Relaxed structures from a DFT study of Mg in place of Al paired with O in place of N at the 180° domain wall on (10-10) in wurtzite AlN

They can include metastable forms and reference structures, such as a clean host or a free molecule. Learned potentials proposed many of the starting structures, and made any amorphous part.

The defect with the wall at one place (Al215MgN215O), relaxed in r2SCAN+rVV10:
432
Lattice="14.9181 0 0 0 12.4148 0 -0.0006 1.5534 24.2525" pbc="T T T"
N 2.711 2.243 0.94
Al 4.63 2.243 0.945
N 7.683 2.243 0.94
Al 9.603 2.243 0.945
N 12.656 2.243 0.941
Al 14.576 2.242 0.946
N 2.711 5.347 0.941
Al 4.631 5.347 0.946
N 7.683 5.346 0.94
Al 9.603 5.346 0.945
N 12.655 5.347 0.943
Al 14.576 5.347 0.95
N 2.711 8.45 0.941
Al 4.631 8.45 0.946
N 7.683 8.45 0.94
Al 9.603 8.45 0.945
N 12.655 8.45 0.943
Al 14.576 8.449 0.95
N 2.711 11.554 0.94
Al 4.63 11.554 0.945
N 7.683 11.554 0.94
Al 9.603 11.554 0.944
N 12.656 11.554 0.941
Al 14.576 11.554 0.946
N 0.241 0.691 1.816
Al 2.128 0.691 1.801
N 5.213 0.691 1.814
Al 7.101 0.691 1.801
N 10.186 0.691 1.814
Al 12.074 0.691 1.801
N 0.241 3.794 1.816
Al 2.128 3.795 1.801
N 5.213 3.794 1.815
Al 7.101 3.794 1.801
N 10.186 3.794 1.814
Al 12.074 3.794 1.801
N 0.241 6.898 1.819
Al 2.129 6.898 1.803
N 5.214 6.898 1.815
Al 7.101 6.898 1.802
N 10.185 6.898 1.815
Al 12.073 6.898 1.802
N 0.241 10.002 1.816
Al 2.129 10.002 1.801
N 5.213 10.002 1.815
Al 7.101 10.002 1.801
N 10.186 10.002 1.814
Al 12.074 10.002 1.801
N 2.72 0.691 3.603
Al 4.616 0.691 3.608
N 7.692 0.691 3.602
Al 9.588 0.691 3.608
N 12.665 0.691 3.603
Al 14.561 0.691 3.609
N 2.72 3.795 3.603
Al 4.616 3.795 3.608
N 7.692 3.795 3.602
Al 9.588 3.795 3.608
N 12.665 3.795 3.603
Al 14.561 3.795 3.609
N 2.72 6.898 3.603
Al 4.616 6.898 3.609
N 7.692 6.898 3.603
Al 9.588 6.898 3.608
N 12.665 6.898 3.603
Al 14.561 6.898 3.611
N 2.72 10.002 3.603
Al 4.616 10.002 3.608
N 7.692 10.002 3.602
Al 9.588 10.002 3.608
N 12.665 10.002 3.603
Al 14.561 10.002 3.609
N 0.233 2.243 4.499
Al 2.129 2.243 4.489
N 5.206 2.243 4.498
Al 7.102 2.243 4.489
N 10.178 2.243 4.498
Al 12.074 2.243 4.489
N 0.233 5.346 4.499
Al 2.13 5.347 4.49
N 5.206 5.346 4.499
Al 7.102 5.346 4.489
N 10.178 5.346 4.498
Al 12.074 5.346 4.489
N 0.233 8.451 4.5
Al 2.13 8.45 4.49
N 5.206 8.45 4.499
Al 7.102 8.45 4.489
N 10.178 8.45 4.498
Al 12.074 8.45 4.489
N 0.233 11.554 4.499
Al 2.129 11.554 4.489
N 5.206 11.554 4.499
Al 7.102 11.554 4.489
N 10.178 11.554 4.498
Al 12.074 11.554 4.489
N 2.727 2.243 6.286
Al 4.615 2.243 6.296
N 7.699 2.243 6.286
Al 9.586 2.243 6.295
N 12.672 2.243 6.286
Al 14.559 2.243 6.295
N 2.727 5.347 6.287
Al 4.614 5.347 6.297
N 7.699 5.347 6.286
Al 9.586 5.347 6.296
N 12.672 5.347 6.286
Al 14.56 5.347 6.296
N 2.726 8.45 6.287
Al 4.614 8.45 6.297
N 7.699 8.45 6.286
Al 9.586 8.45 6.296
N 12.672 8.45 6.286
Al 14.56 8.45 6.296
N 2.727 11.554 6.286
Al 4.614 11.554 6.297
N 7.699 11.554 6.286
Al 9.586 11.554 6.295
N 12.672 11.554 6.286
Al 14.559 11.553 6.296
N 0.224 0.691 7.158
Al 2.144 0.691 7.152
N 5.196 0.691 7.161
Al 7.116 0.691 7.152
N 10.168 0.691 7.159
Al 12.088 0.691 7.151
N 0.224 3.795 7.159
Al 2.144 3.795 7.152
N 5.196 3.795 7.161
Al 7.116 3.795 7.152
N 10.168 3.795 7.159
Al 12.088 3.795 7.151
N 0.224 6.899 7.16
Al 2.144 6.899 7.153
N 5.196 6.899 7.161
Al 7.116 6.899 7.153
N 10.168 6.899 7.159
Al 12.088 6.899 7.152
N 0.224 10.002 7.16
Al 2.144 10.002 7.153
N 5.196 10.002 7.161
Al 7.116 10.002 7.153
N 10.168 10.002 7.159
Al 12.088 10.002 7.152
Al 0.323 0.69 9.033
N 2.242 0.691 9.032
Al 5.296 0.691 9.037
N 7.215 0.691 9.032
Al 10.266 0.691 9.035
N 12.187 0.691 9.031
Al 0.323 3.796 9.033
N 2.242 3.795 9.032
Al 5.296 3.795 9.038
N 7.215 3.795 9.032
Al 10.266 3.796 9.035
N 12.187 3.796 9.031
Al 0.322 6.9 9.036
N 2.242 6.899 9.034
Al 5.295 6.899 9.038
N 7.215 6.899 9.032
Al 10.267 6.9 9.036
N 12.187 6.9 9.031
Al 0.322 10.001 9.036
N 2.242 10.003 9.034
Al 5.295 10.002 9.038
N 7.215 10.002 9.032
Al 10.267 10.002 9.036
N 12.187 10.001 9.031
Al 2.826 2.243 9.892
N 4.713 2.243 9.907
Al 7.796 2.243 9.894
N 9.685 2.243 9.905
Al 12.768 2.243 9.889
N 14.656 2.243 9.9
Al 2.825 5.347 9.895
N 4.712 5.347 9.907
Al 7.796 5.348 9.894
N 9.685 5.347 9.905
Al 12.768 5.348 9.891
N 14.656 5.347 9.903
Al 2.824 8.451 9.897
N 4.712 8.451 9.907
Al 7.796 8.451 9.896
N 9.684 8.451 9.906
Al 12.769 8.451 9.894
N 14.657 8.451 9.908
Al 2.825 11.555 9.895
N 4.712 11.554 9.907
Al 7.796 11.554 9.894
N 9.685 11.554 9.905
Al 12.768 11.553 9.891
N 14.656 11.554 9.903
Al 0.341 2.243 11.685
N 2.233 2.243 11.692
Al 5.313 2.243 11.701
N 7.209 2.243 11.695
Al 10.283 2.243 11.696
N 12.179 2.243 11.69
N 2.232 5.345 11.696
Al 5.312 5.348 11.7
N 7.207 5.347 11.694
N 12.179 5.349 11.691
Al 0.339 5.352 11.691
Al 10.283 5.35 11.697
Al 0.338 8.451 11.702
N 2.233 8.451 11.697
Al 5.311 8.451 11.701
N 7.206 8.451 11.695
Al 10.283 8.451 11.7
N 12.179 8.451 11.694
Al 0.339 11.549 11.691
N 2.232 11.557 11.696
Al 5.312 11.553 11.7
N 7.207 11.555 11.694
Al 10.283 11.551 11.697
N 12.179 11.552 11.691
Al 2.823 3.793 12.588
N 4.72 3.796 12.591
Al 7.798 3.796 12.587
N 9.698 3.796 12.588
Al 12.759 3.798 12.577
N 14.661 3.793 12.58
Al 2.821 6.898 12.591
N 4.719 6.899 12.591
Al 7.793 6.899 12.59
N 9.693 6.899 12.591
Al 12.765 6.9 12.589
N 14.665 6.896 12.592
Al 2.821 10.003 12.591
N 4.719 10.003 12.591
Al 7.793 10.002 12.59
N 9.693 10.002 12.591
Al 12.765 10.001 12.589
N 14.665 10.005 12.592
Al 2.823 13.109 12.588
N 4.72 13.105 12.591
Al 7.798 13.105 12.587
N 9.698 13.106 12.588
Al 12.759 13.103 12.577
N 14.661 13.109 12.58
Al 0.341 3.832 14.344
Al 0.341 13.07 14.344
N 2.216 3.781 14.385
Al 5.326 3.797 14.38
N 7.221 3.797 14.38
Al 10.275 3.801 14.382
N 12.186 3.797 14.377
Al 0.335 6.898 14.387
N 2.231 6.894 14.383
Al 5.308 6.898 14.385
N 7.206 6.899 14.382
Al 10.281 6.901 14.385
N 12.181 6.899 14.381
Al 0.335 10.004 14.387
N 2.231 10.008 14.384
Al 5.308 10.004 14.385
N 7.206 10.002 14.382
Al 10.281 10 14.385
N 12.181 10.003 14.381
N 2.216 13.121 14.385
Al 5.326 13.104 14.38
N 7.221 13.105 14.38
Al 10.275 13.101 14.382
N 12.187 13.105 14.377
O 14.603 2.244 15.123
Al 2.861 2.244 15.289
N 4.75 2.244 15.26
Al 7.799 2.244 15.284
N 9.709 2.244 15.28
Al 12.701 2.244 15.263
Al 2.821 5.343 15.287
N 4.72 5.342 15.276
N 9.695 5.349 15.277
N 14.661 5.329 15.281
Al 7.798 5.35 15.28
Al 12.759 5.353 15.288
Al 2.821 8.451 15.281
N 4.719 8.451 15.277
Al 7.793 8.451 15.28
N 9.692 8.451 15.279
Al 12.765 8.451 15.283
N 14.665 8.451 15.278
Al 12.759 11.549 15.288
Al 2.821 11.559 15.287
N 4.72 11.559 15.276
Al 7.798 11.551 15.28
N 9.695 11.553 15.277
N 14.661 11.572 15.281
Mg 0.324 2.244 17.102
N 2.347 2.244 17.055
Al 5.294 2.244 17.075
N 7.204 2.244 17.069
Al 10.294 2.244 17.079
N 12.215 2.244 17.063
Al 5.313 5.348 17.074
N 7.212 5.349 17.069
Al 0.336 5.359 17.095
N 2.237 5.352 17.071
Al 10.275 5.351 17.076
N 12.163 5.356 17.067
Al 0.341 8.451 17.075
N 2.238 8.451 17.069
Al 5.307 8.451 17.073
N 7.205 8.451 17.07
Al 10.279 8.451 17.075
N 12.174 8.451 17.07
Al 0.336 11.543 17.095
N 12.163 11.546 17.067
N 2.237 11.551 17.071
Al 5.313 11.554 17.074
N 7.212 11.553 17.069
Al 10.275 11.552 17.076
Al 2.832 3.79 17.963
N 4.738 3.806 17.973
Al 7.792 3.793 17.968
N 9.695 3.793 17.967
Al 12.777 3.819 17.983
N 14.626 3.902 18.02
Al 2.824 6.899 17.969
N 4.723 6.901 17.967
Al 7.793 6.901 17.969
N 9.688 6.901 17.97
Al 12.769 6.901 17.969
N 14.664 6.919 17.967
Al 2.824 10.003 17.969
N 4.723 10.002 17.967
Al 7.793 10.002 17.969
N 9.688 10.001 17.97
Al 12.769 10.001 17.969
N 14.665 9.983 17.967
N 14.626 13 18.02
Al 2.832 13.113 17.963
N 4.738 13.096 17.973
Al 7.792 13.109 17.968
N 9.695 13.109 17.967
Al 12.777 13.083 17.983
Al 0.328 3.81 19.763
N 2.235 3.797 19.759
Al 5.309 3.798 19.765
N 7.209 3.796 19.762
Al 10.274 3.796 19.768
N 12.165 3.796 19.769
Al 0.331 6.9 19.765
N 2.233 6.9 19.76
Al 5.305 6.899 19.764
N 7.204 6.9 19.761
Al 10.28 6.899 19.764
N 12.178 6.899 19.761
Al 0.331 10.003 19.765
N 2.233 10.003 19.76
Al 5.305 10.003 19.764
N 7.204 10.002 19.761
Al 10.28 10.003 19.764
N 12.178 10.003 19.761
Al 0.329 13.092 19.763
N 2.235 13.105 19.759
Al 5.309 13.105 19.765
N 7.209 13.106 19.762
Al 10.274 13.107 19.768
N 12.165 13.107 19.769
Al 2.821 2.244 20.646
N 4.721 2.244 20.656
Al 7.795 2.244 20.654
N 9.687 2.244 20.66
Al 12.77 2.244 20.65
N 14.665 2.244 20.656
Al 2.823 5.346 20.65
N 4.72 5.349 20.659
Al 7.796 5.349 20.652
Al 12.772 5.347 20.655
N 9.689 5.35 20.659
N 14.665 5.359 20.678
Al 2.822 8.451 20.651
N 4.718 8.451 20.657
Al 7.797 8.451 20.652
N 9.692 8.451 20.658
Al 12.771 8.451 20.652
N 14.665 8.451 20.662
N 14.665 11.544 20.678
Al 2.823 11.557 20.65
N 4.72 11.553 20.659
Al 7.796 11.554 20.652
N 9.689 11.552 20.659
Al 12.772 11.556 20.655
N 2.227 2.244 22.445
N 7.196 2.244 22.447
N 12.171 2.244 22.448
N 2.228 5.349 22.448
N 7.197 5.348 22.447
N 12.17 5.349 22.449
N 2.227 8.451 22.447
N 7.198 8.451 22.445
N 12.172 8.451 22.447
N 2.228 11.554 22.448
N 7.197 11.555 22.447
N 12.17 11.554 22.449
Al 0.337 2.244 22.452
Al 5.308 2.244 22.455
Al 10.284 2.244 22.456
Al 5.309 5.348 22.457
Al 10.283 5.348 22.457
Al 0.34 5.351 22.464
Al 0.338 8.451 22.459
Al 5.31 8.451 22.456
Al 10.284 8.451 22.456
Al 0.34 11.552 22.464
Al 5.309 11.555 22.457
Al 10.283 11.555 22.457
Al 2.809 3.795 23.312
N 4.729 3.796 23.321
Al 7.781 3.796 23.313
N 9.7 3.796 23.32
Al 12.756 3.796 23.314
N 14.676 3.795 23.323
Al 2.81 6.9 23.314
N 4.73 6.9 23.322
Al 7.781 6.9 23.314
N 9.7 6.9 23.32
Al 12.756 6.9 23.315
N 14.676 6.902 23.328
Al 2.81 10.003 23.314
N 4.73 10.002 23.322
Al 7.781 10.003 23.314
N 9.7 10.003 23.32
Al 12.756 10.003 23.315
N 14.676 10.001 23.328
Al 2.809 13.108 23.312
N 4.729 13.107 23.321
Al 7.781 13.107 23.313
N 9.7 13.107 23.32
Al 12.756 13.107 23.314
N 14.676 13.107 23.323

The defect with the wall at one place (Al215MgN215O), relaxed in r2SCAN+rVV10:
432
Lattice="14.9181 0 0 0 12.4148 0 -0.0006 1.5534 24.2525" pbc="T T T"
N 2.723 2.244 0.94
Al 4.643 2.244 0.945
N 7.695 2.243 0.941
Al 9.615 2.243 0.946
N 12.668 2.243 0.943
Al 14.588 2.244 0.945
N 2.723 5.345 0.939
Al 4.643 5.346 0.945
N 7.695 5.346 0.941
Al 9.615 5.346 0.946
N 12.668 5.347 0.943
Al 14.588 5.345 0.945
N 2.723 8.449 0.939
Al 4.644 8.449 0.944
Al 9.614 8.45 0.946
Al 14.588 8.449 0.942
N 7.694 8.45 0.94
N 12.668 8.45 0.941
N 2.723 11.555 0.939
Al 4.644 11.555 0.944
N 7.694 11.554 0.941
Al 9.614 11.554 0.946
N 12.668 11.554 0.941
Al 14.587 11.555 0.942
N 0.254 0.691 1.812
Al 2.142 0.693 1.799
N 5.225 0.692 1.814
Al 7.114 0.692 1.803
N 10.198 0.691 1.815
Al 12.085 0.691 1.803
N 0.253 3.795 1.817
Al 2.141 3.795 1.803
N 5.226 3.795 1.815
Al 7.114 3.795 1.804
N 10.198 3.795 1.816
Al 12.086 3.795 1.805
N 0.254 6.898 1.812
Al 2.142 6.897 1.799
N 5.225 6.898 1.813
Al 7.114 6.898 1.803
N 10.198 6.898 1.815
Al 12.085 6.899 1.803
N 0.254 10.002 1.809
Al 2.142 10.002 1.797
N 5.225 10.002 1.813
Al 7.113 10.002 1.802
N 10.197 10.002 1.816
Al 12.084 10.002 1.8
N 2.731 0.694 3.6
Al 4.627 0.694 3.606
N 7.702 0.691 3.603
Al 9.598 0.692 3.608
N 12.678 0.689 3.605
Al 14.571 0.696 3.6
N 2.731 3.795 3.602
Al 4.627 3.795 3.608
N 7.704 3.795 3.603
Al 9.599 3.795 3.61
N 12.677 3.795 3.605
Al 14.572 3.795 3.611
N 2.731 6.896 3.6
Al 4.627 6.895 3.606
N 7.702 6.899 3.603
Al 9.598 6.897 3.608
N 12.678 6.901 3.605
Al 14.571 6.893 3.599
N 2.73 10.002 3.599
Al 4.627 10.002 3.604
N 7.701 10.002 3.603
Al 9.597 10.002 3.609
N 12.677 10.002 3.601
Al 14.569 10.002 3.594
N 0.245 2.24 4.501
Al 2.145 2.244 4.497
N 5.217 2.244 4.499
Al 7.117 2.244 4.498
N 10.191 2.243 4.499
Al 12.089 2.242 4.5
N 0.245 5.349 4.501
Al 2.145 5.345 4.497
N 5.217 5.346 4.499
Al 7.117 5.346 4.498
N 10.191 5.347 4.499
Al 12.089 5.347 4.5
Al 2.151 8.447 4.485
N 5.212 8.45 4.496
Al 7.112 8.45 4.495
N 10.19 8.45 4.5
N 0.249 8.453 4.488
Al 12.086 8.453 4.496
N 0.249 11.552 4.488
Al 2.151 11.557 4.485
N 5.212 11.555 4.496
Al 7.112 11.555 4.495
N 10.19 11.555 4.5
Al 12.086 11.551 4.496
N 2.729 2.243 6.29
Al 4.628 2.246 6.293
N 7.704 2.243 6.29
Al 9.602 2.242 6.293
N 12.678 2.238 6.292
Al 14.575 2.242 6.296
N 2.729 5.347 6.29
Al 4.628 5.344 6.293
N 7.704 5.347 6.29
Al 9.602 5.348 6.293
Al 14.575 5.348 6.296
N 12.678 5.351 6.292
N 2.723 8.449 6.285
Al 4.634 8.445 6.29
N 7.689 8.449 6.289
Al 9.584 8.449 6.289
Al 14.569 8.414 6.253
N 12.694 8.465 6.293
N 12.694 11.539 6.293
N 2.723 11.556 6.285
Al 4.634 11.56 6.29
N 7.689 11.556 6.289
Al 9.584 11.556 6.289
Al 14.569 11.591 6.253
O 0.307 10.002 7.032
N 0.248 0.673 7.19
Al 2.15 0.697 7.197
N 5.215 0.693 7.185
Al 7.112 0.695 7.188
N 10.19 0.686 7.184
Al 12.088 0.687 7.195
N 0.245 3.795 7.186
Al 2.144 3.795 7.192
N 5.218 3.795 7.188
Al 7.117 3.795 7.189
N 10.19 3.795 7.186
Al 12.088 3.795 7.189
N 0.248 6.917 7.19
Al 2.15 6.893 7.197
N 5.215 6.897 7.185
Al 7.112 6.896 7.188
N 10.189 6.904 7.184
Al 12.088 6.902 7.195
Al 2.209 10.002 7.172
N 5.201 10.002 7.189
Al 7.111 10.002 7.192
N 10.16 10.002 7.168
Al 12.049 10.002 7.197
N 2.746 0.7 8.976
Al 4.635 0.695 8.984
N 7.698 0.693 8.977
Al 9.597 0.693 8.983
N 12.672 0.696 8.979
Al 14.574 0.703 9.004
N 2.736 3.795 8.979
Al 4.631 3.795 8.984
N 7.705 3.795 8.978
Al 9.602 3.795 8.982
N 12.671 3.795 8.978
Al 14.569 3.795 8.984
N 2.746 6.89 8.976
Al 4.635 6.896 8.984
N 7.698 6.897 8.977
Al 9.597 6.898 8.983
N 12.672 6.895 8.979
Al 14.574 6.887 9.004
N 2.694 10.002 8.971
Al 4.616 10.003 8.988
N 7.705 10.003 8.978
Al 9.616 10.003 8.983
N 12.563 10.003 8.964
Mg 14.585 10.002 9.01
Al 2.141 2.245 9.877
N 5.221 2.245 9.879
Al 7.117 2.245 9.878
N 10.187 2.245 9.876
Al 12.085 2.243 9.877
N 0.245 2.263 9.876
N 0.245 5.327 9.876
Al 2.141 5.345 9.877
N 5.221 5.345 9.879
Al 7.117 5.346 9.878
N 10.187 5.346 9.876
Al 12.085 5.347 9.877
N 0.284 8.344 9.928
Al 2.133 8.427 9.892
N 10.172 8.44 9.882
N 5.215 8.453 9.876
Al 7.117 8.453 9.876
Al 12.078 8.457 9.872
Al 12.078 11.549 9.872
Al 2.133 11.578 9.892
N 5.215 11.552 9.876
Al 7.117 11.552 9.876
N 10.172 11.565 9.882
N 0.284 11.661 9.928
N 2.731 2.243 11.669
Al 4.63 2.243 11.672
N 7.705 2.244 11.669
Al 9.604 2.244 11.672
N 12.677 2.244 11.668
Al 14.579 2.244 11.673
N 2.731 5.347 11.669
Al 4.63 5.347 11.672
N 7.705 5.346 11.669
Al 9.604 5.347 11.672
N 12.677 5.347 11.668
Al 14.579 5.347 11.673
Al 9.6 8.449 11.673
N 12.674 8.449 11.668
Al 14.581 8.436 11.671
N 2.745 8.451 11.678
Al 4.635 8.451 11.676
N 7.7 8.45 11.671
N 2.745 11.555 11.678
Al 4.635 11.555 11.676
N 7.7 11.555 11.671
Al 9.6 11.557 11.673
N 12.674 11.556 11.668
Al 14.581 11.569 11.671
N 0.244 3.795 12.57
Al 2.138 3.795 12.561
N 5.217 3.795 12.566
Al 7.113 3.795 12.56
N 10.191 3.795 12.566
Al 12.087 3.795 12.56
N 0.244 6.888 12.586
Al 2.137 6.9 12.563
N 5.22 6.896 12.567
Al 7.114 6.898 12.561
N 10.189 6.897 12.568
Al 12.086 6.901 12.559
N 0.245 10.003 12.565
Al 2.139 10.003 12.559
N 5.223 10.003 12.569
Al 7.114 10.003 12.562
N 10.188 10.003 12.565
Al 12.088 10.003 12.555
N 0.244 13.117 12.586
Al 2.137 13.105 12.563
N 5.22 13.109 12.567
Al 7.114 13.108 12.561
N 10.189 13.108 12.568
Al 12.087 13.105 12.559
N 2.738 3.795 14.356
Al 4.626 3.795 14.365
N 7.711 3.795 14.354
Al 9.6 3.796 14.364
N 12.683 3.796 14.355
Al 14.571 3.795 14.368
N 2.74 6.898 14.358
Al 4.626 6.899 14.365
N 7.712 6.899 14.355
Al 9.6 6.899 14.365
N 12.681 6.898 14.357
Al 14.57 6.896 14.373
N 2.738 10.003 14.357
Al 4.626 10.003 14.365
N 7.713 10.003 14.356
Al 9.601 10.003 14.364
N 12.682 10.003 14.354
Al 14.572 10.003 14.361
N 2.74 13.108 14.358
Al 4.626 13.107 14.365
N 7.712 13.107 14.355
Al 9.6 13.107 14.365
N 12.681 13.108 14.357
Al 14.57 13.11 14.373
N 0.233 2.246 15.237
Al 2.153 2.244 15.224
N 5.209 2.244 15.229
Al 7.128 2.244 15.222
N 10.179 2.244 15.23
Al 12.099 2.244 15.223
N 0.233 5.345 15.237
Al 2.153 5.347 15.224
N 5.209 5.347 15.229
Al 7.128 5.347 15.222
N 10.179 5.346 15.23
Al 12.099 5.347 15.223
N 0.233 8.452 15.232
Al 2.153 8.451 15.222
N 5.209 8.451 15.229
Al 7.129 8.451 15.222
N 10.18 8.451 15.229
Al 12.101 8.452 15.221
N 0.233 11.554 15.232
Al 2.153 11.555 15.222
N 5.209 11.555 15.229
Al 7.129 11.555 15.222
N 10.18 11.555 15.229
Al 12.101 11.554 15.221
Al 0.334 2.245 17.111
N 2.255 2.244 17.104
Al 5.307 2.244 17.106
N 7.227 2.244 17.102
Al 10.279 2.244 17.107
N 12.199 2.244 17.102
Al 0.334 5.347 17.111
N 2.255 5.347 17.104
Al 5.307 5.348 17.106
N 7.227 5.347 17.102
Al 10.279 5.347 17.107
N 12.199 5.347 17.102
Al 0.333 8.452 17.107
N 2.254 8.451 17.102
Al 5.307 8.451 17.106
N 7.227 8.451 17.101
Al 10.28 8.451 17.106
N 12.199 8.451 17.102
Al 0.333 11.555 17.107
N 2.254 11.555 17.102
Al 5.307 11.555 17.106
N 7.227 11.555 17.102
Al 10.28 11.555 17.106
N 12.199 11.555 17.102
Al 2.837 3.796 17.964
N 4.724 3.796 17.976
Al 7.809 3.796 17.963
N 9.696 3.796 17.977
Al 12.781 3.796 17.964
N 14.669 3.796 17.98
Al 2.836 6.9 17.963
N 4.724 6.899 17.975
Al 7.809 6.899 17.962
N 9.696 6.9 17.976
Al 12.781 6.899 17.963
N 14.669 6.9 17.977
Al 2.836 10.003 17.962
N 4.724 10.003 17.975
Al 7.809 10.003 17.962
N 9.697 10.003 17.976
Al 12.781 10.003 17.962
N 14.669 10.003 17.977
Al 2.836 13.107 17.963
N 4.724 13.107 17.975
Al 7.809 13.107 17.962
N 9.696 13.107 17.976
Al 12.781 13.107 17.963
N 14.669 13.107 17.977
Al 0.349 3.796 19.772
N 2.245 3.796 19.765
Al 5.321 3.796 19.769
N 7.218 3.796 19.764
Al 10.294 3.796 19.77
N 12.19 3.796 19.765
Al 0.348 6.9 19.77
N 2.245 6.9 19.764
Al 5.321 6.9 19.769
N 7.218 6.9 19.763
Al 10.294 6.9 19.77
N 12.19 6.899 19.764
Al 0.348 10.003 19.77
N 2.245 10.003 19.764
Al 5.321 10.003 19.769
N 7.218 10.003 19.763
Al 10.294 10.003 19.77
N 12.19 10.003 19.764
Al 0.348 13.107 19.77
N 2.245 13.107 19.764
Al 5.321 13.107 19.769
N 7.218 13.107 19.763
Al 10.294 13.107 19.77
N 12.19 13.107 19.764
Al 2.835 8.451 20.65
Al 2.835 11.555 20.65
Al 7.808 11.555 20.65
Al 2.835 2.244 20.65
N 4.732 2.244 20.659
Al 7.808 2.244 20.65
N 9.704 2.244 20.66
Al 12.78 2.244 20.651
N 14.677 2.244 20.66
Al 2.835 5.348 20.65
N 4.732 5.348 20.659
Al 7.808 5.348 20.65
N 9.704 5.348 20.66
Al 12.78 5.348 20.651
N 14.677 5.348 20.661
N 4.731 8.451 20.659
Al 7.808 8.451 20.65
N 9.704 8.451 20.66
Al 12.78 8.451 20.65
N 14.677 8.451 20.66
N 4.731 11.555 20.659
N 9.704 11.555 20.66
Al 12.78 11.555 20.65
N 14.677 11.555 20.66
N 2.238 2.244 22.447
N 7.211 2.244 22.447
N 12.183 2.244 22.448
N 2.238 5.348 22.447
N 7.211 5.348 22.447
N 12.183 5.348 22.448
N 2.238 8.451 22.447
N 7.211 8.451 22.447
N 12.183 8.451 22.448
N 2.238 11.555 22.447
N 7.211 11.555 22.447
N 12.183 11.555 22.447
Al 0.35 2.245 22.457
Al 5.323 2.244 22.457
Al 10.295 2.244 22.458
Al 0.35 5.348 22.457
Al 5.324 5.348 22.457
Al 10.295 5.348 22.458
Al 0.35 8.451 22.457
Al 5.324 8.451 22.456
Al 10.295 8.451 22.458
Al 0.35 11.555 22.456
Al 5.324 11.555 22.456
Al 10.295 11.555 22.457
Al 2.822 3.796 23.313
N 4.741 3.796 23.32
Al 7.794 3.796 23.314
N 9.714 3.796 23.322
Al 12.766 3.796 23.314
N 14.686 3.796 23.322
Al 2.822 6.899 23.313
N 4.741 6.9 23.32
Al 7.794 6.9 23.314
N 9.714 6.9 23.322
Al 12.766 6.9 23.314
N 14.686 6.9 23.322
Al 2.822 10.003 23.312
N 4.742 10.003 23.32
Al 7.794 10.003 23.313
N 9.714 10.004 23.322
Al 12.765 10.003 23.313
N 14.686 10.003 23.32
Al 2.822 13.107 23.312
N 4.742 13.107 23.32
Al 7.794 13.107 23.314
N 9.714 13.107 23.322
Al 12.765 13.107 23.313
N 14.686 13.107 23.32
